DFT results

Calculations on the gas-phase reaction BMe2(vinyl) → BHMe2 + C2H2 with ωB97M(2)//PBE0-D3(BJ) (remark: not checked against measurements) yield an enthalpy of activation, ΔH‡, at T = 298 K for one step of 218.4 kJ/mol.
Calculations on an O atom (bonded to 1 Ga and 2 Zn; 3.07 Å from the defect) at an O vacancy (charge +2; the missing O was bonded to 2 Ga and 1 Zn; nearest metals Zn at 2.8 Å, Ga at 3.0 Å, Ga at 3.1 Å, Ga at 3.1 Å and Zn at 3.1 Å) in low-density a-InGaZnO₄ (ρ = 5.24 g/cm³) with DFT (r2SCAN) (remark: such values missed their lab check; a learned potential made the glass; includes a lasting rearrangement of the glass; the sign means little, as η is near 1) yield a C_Q(¹⁷O) of 5.25 MHz and an EFG asymmetry parameter η of 1.
Calculations on the asymmetric 61.9° grain boundary (1 -5 5)/(-7 -1 1) (Σ17) in fcc Ag with RPBE (remark: not checked against measurements) yield a grain boundary energy per unit area of 0.29 J m⁻².
With r2SCAN-D4/SMD//B3LYP-D4, we obtain for the hydrolysis of the Si-Si bond in SiH₂(OH)-Si(OH)₃ (a cluster model of silicon) in aqueous solution (model with 3 extra explicit waters, reacting associatively in pure water) (remark: this method missed its lab check; the change with temperature is unreliable) a log10 of the Eyring rate constant per bond (s⁻¹) in pure water at 80 °C of -4.9 and a log10 of the Eyring rate constant per bond (s⁻¹) in pure water at 160 °C of -3.4.
Calculations on Si_Rh-V_Rh pair in orthorhombic rhodium silicide (Pnma, No. 62) with DFT-PBEsol (remark: the same calculation in r2SCAN missed its lab check on diffusion in compounds; a lower path may exist) yield an Em (∥ a) of 2.84 eV, an Ea for diffusion ∥ a, including the formation energy, stoichiometric material at 300 °C of 7.58 eV, an Em (∥ a) from the lowest metastable minimum on the path of 2.72 eV, a migration energy along the b axis of 2.68 eV, an activation energy for diffusion along b (formation + migration), stoichiometric crystal at 300 °C of 7.43 eV and an Em (∥ b) from the lowest metastable minimum on the path of 2.57 eV.
Calculations on the gas-phase reaction Ge(OEt)4 + H2O → Ge(OH)(OEt)3 + EtOH with ωB97M(2)//PBE0-D3(BJ) (remark: not checked against measurements) yield a reaction enthalpy at 298 K of 5.8 kJ/mol.
Calculations on the v_Si-Oᵢ complex in diamond cubic silicon (charge -1, spin 1/2, about C2v symmetry, nucleus: Si with 4 Si at 2.36 to 2.37 Å, 6.08 Å from the atom with the most spin, mean of 2 alike) with PBEsol on HSE06 geometries (remark: the isotropic part lacks core polarization) yield an isotropic HFCC of ²⁹Si of -12.6 MHz and an axial spin-dipolar term b of the ²⁹Si A-tensor (A∥ = a_iso + 2b) of -1.39 MHz.
Calculations on the reaction Ru(dmbd)(CO)2* + H2 → Ru(dmbd)(CO)(H2)* + CO on a-HfO₂ with 6.7 OH groups per nm² after chemisorption of Ru(DMBD)(CO)₃ as Ru(DMBD)(CO)₂* with loss of CO (1.19 nm² periodic slab, gas held at 10 Pa) with transition-state theory on r2SCAN+rVV10 (remark: not checked against measurements; a higher saddle may lie on the way; one patch of a glass that a learned potential made; the ligand could probably leave far faster unaided; the precursor's own reaction is doubtful; the saddle covers only part of the step; with estimated vibrations) yield a log10 of the prefactor of the reaction from the adsorbed state in s⁻¹ at 250 °C of 13.6 and a log10 of the rate constant from the adsorbed state in s⁻¹ at 250 °C of -0.6.
With detailed balance with unit sticking on optB88-vdW//rev-vdW-DF2, we obtain for CH₃ surface species on a NbSi₂(101̄2) slab with silicon termination (remark: the same calculation in rev-vdW-DF2 missed its lab check on binding energies) a log10 of the desorption rate constant in s⁻¹ at 200 °C of -8.6, a log10 of the desorption rate constant in s⁻¹ at 300 °C of -4.2 and a log10 of the desorption rate constant in s⁻¹ at 400 °C of -1.1.
With DFT (r2SCAN), we obtain for an O atom (of a hydroxyl; neighbours Zn at 1.99 Å (which has 4 O), In at 2.12 Å (6 O), In at 2.55 Å (6 O); H at 0.985 Å; 0.98 Å from the defect) at interstitial H (charge +1; as a hydroxyl; nearest metals Zn at 2.5 Å, Zn at 2.7 Å, Ga at 2.8 Å, In at 2.8 Å and In at 2.9 Å) in amorphous oxide with a metal composition of In:Ga:Zn = 2:2:1 (remark: such values missed their lab check; a learned potential made the glass) a C_Q(¹⁷O) of -5.48 MHz and an EFG asymmetry parameter η of 0.49.
Calculations on Si-doped polar orthorhombic Hf₀.₅Zr₀.₅O₂ (Pca2₁) with Si on 6.25% of cation sites (Hf₁₅Zr₁₅Si₂O₆₄ SQS (one configuration), (001) film, in-plane strain -2% biaxial, single domain, long axis labelled 1, polarization axis labelled 3 with its sense taken from the fluorite parent) with DFT (LDA) (remark: not checked against measurements) yield an e33 piezoelectric coefficient of -1.49 C/m², an e31 piezoelectric coefficient of -1.62 C/m², an e32 piezoelectric coefficient of -2.19 C/m², an e15 piezoelectric coefficient of -0.21 C/m² and an e24 piezoelectric coefficient of 1.02 C/m².
With optB88-vdW//r2SCAN+rVV10, we obtain for the reaction O-[C3H9Si]* + HfCl4 → O-HfCl3* + [C3H9Si]Cl at a full inhibitor layer of (dimethylamino)trimethylsilane (bound by SiMe3(NMe2) + H* → SiC3H9* + C2H7N; 3.9 per nm²), less one molecule per cell, on a-Ta₂O₅ slab with 4.7 surface OH per nm² (simulation cell cross-section 1.27 nm²) (remark: not checked against measurements; one patch of a glass that a learned potential made; the slab has a lower form) an apparent activation energy relative to the separated reactants of 1.16 eV, a transition-state energy relative to the adsorbed state of 1.98 eV, a reaction energy to the adsorbed products, relative to the separated reactants of 0.30 eV and a ΔE_rxn (separated reactants → separated products) of 0.05 eV.
Calculations on zinc blende AlN with Ca on 8.33% of the cation sites and Si on 8.33% of the cation sites (stress-free, one quasi-random Al40Ca4Si4N48 cell) with r2SCAN+rVV10 (remark: not checked against measurements) yield an energy above the wurtzite phase of 28.4 meV per formula unit.
With CCSD(T) with measured sublimation enthalpies, we obtain for the reaction MoCl4(g) + N2H4(g) → Mo(s) + N2(g) + 4 HCl(g) a reaction enthalpy at 298 K of -1.62 eV.
With transition-state theory on rev-vdW-DF2//r2SCAN+rVV10, we obtain for the reaction Mo(NtBu)2(NMe2)2 → Mo(NtBu)2(NMe2)* + NMe2* (Mo(NtBu)2(NMe2)2 = bis(tert-butylimido)bis(dimethylamido)molybdenum) at a full inhibitor layer of pyridine (bound by pyridine → C5H4N* + ½ H2; 4.7 per nm²), less one molecule per cell, on bare W(110) (1.48 nm² cell, gas at 10 Pa) (remark: not checked against measurements; from a constrained structure, not a true saddle; the product can fall back, so it assumes a further step that takes 1 s; with estimated vibrations) a log10 of the net turnover frequency in s⁻¹ at 150 °C, neglecting competing reactions of -32.1, a log10 of the net turnover frequency in s⁻¹ at 250 °C, neglecting competing reactions of -28.2 and a log10 of the net turnover frequency in s⁻¹ at 350 °C, neglecting competing reactions of -26.8.
Calculations on Al_C in 4H-silicon carbide (4H, C(h) site, charge state +1, 2 unpaired electrons, free-carrier scattering neglected, defect concentration 1×10²⁰ cm⁻³, directionally averaged) with HSE06 (partly with r2SCAN force constants) + T-matrix and Boltzmann transport (remark: the same calculation in r2SCAN missed its lab check on dopants that give free carriers; the defect's scattering is probably a little low; leaves out scattering by the defect's spin or reorientation; from a small supercell, whose images affect the defect strongly) yield a κ_lat at room temperature with boundary scattering (L = 20 nm) of 22.7 W m⁻¹ K⁻¹, a κ_lat at room temperature with boundary scattering (L = 100 nm) of 44.3 W m⁻¹ K⁻¹ and a κ_lat at room temperature with boundary scattering (L = 1000 nm) of 75.6 W m⁻¹ K⁻¹.